We ran DFT-r2SCAN on Sr2MgWO6 [P21/c, #14] and found that its heat of formation is -3.02 eV atom⁻¹.